[rev-vdW-DF2] elementary step CH3OH* ⟶ CH3O* + H* on a Rh(211) surface precovered with hexafluoroacetylacetonate at 1.7 nm⁻², 1.78 nm² cell, hfac: hexafluoroacetylacetonate (remark: not checked against measurements; the layer has a lower arrangement that the search missed; the search may have missed a lower arrangement of the layer): reaction energy for separately adsorbed reactants and products = -0.14 eV
[r2SCAN+rVV10] hydroxylated β-Ga2O3(010), with 5.8 terminal OH and 5.8 bridging OH per nm², reaction O-H* + Ga(NEt2)3 → O-Ga(NEt2)2* + HNEt2 (first ligand exchange), 1.37 nm² cell (remark: this method missed its lab check on barriers): barrier height referenced to the adsorbed state = 0.12 eV, ETS relative to separated reactants = -1.72 eV, reverse barrier from the adsorbed products = 0.02 eV